Calculations on an O atom (bonded to 3 Ga; 3.31 Å from the defect) at an O vacancy with one H 3.0 Å away (charge -1; as H on metal; the missing O was bonded to 3 Ga; the metals nearest to the vacant site are Ga at 1.4 Å, Ga at 1.7 Å, Ga at 2.2 Å, Ga at 3.5 Å and Ga at 3.5 Å) in amorphous indium gallium oxide with an atomic In:Ga ratio of 1:5 with HSE06 on r²SCAN geometries (remark: such values missed their lab check; a learned potential made the glass; metals trap two of the electrons, and in HSE06 such forms are almost never as stable as charge +1; includes a lasting rearrangement of the glass) yield a NQCC C_Q for ¹⁷O of 6.30 MHz.